First-principles data

formula  space group  system  functional  remark  result
AgPS3  C2/m  (22-1) surface  r2SCAN+rVV10  perhaps lowered by a distortion  E_surf 0.28 J/m^2
As2 O2 Sr2 Zn3  I4/mmm, no. 139  -  r2SCAN  -  volume per atom 17.6 Å³/atom